Calculated properties

With LAK, we obtain for layered perovskite Sr2RuO4 a net magnetic moment of 0.3 μB/atom.

Calculations on Zr5Ge3 in P63/mcm with B3LYP yield a net magnetic moment of 0.0 μB/atom.